Calculations on the Al2NiCo (100) surface (space group I4/mmm, tetragonal) (6.1 Å film) with PET-OMat-S (machine-learned potential) yield a surface energy per unit area of 1.76 J/m².